Calculated properties

Within r2SCAN+rVV10, the etch step *YF3 + *O + HF(g) + H2O(g) → *YF3-F + *O-H + H2O(g) (HF splitting its H-F bond over YF3 and O, with H2O as the proton's relay) on fluorinated bixbyite Y2O3(111), with 9.3 F per nm² (1.94 nm² cell) (remark: the surface has many forms, and lower ones may exist) is found to have a length of the new Y-F bond in the product of 2.01 Å and a length of the new O-H bond in the product of 0.98 Å.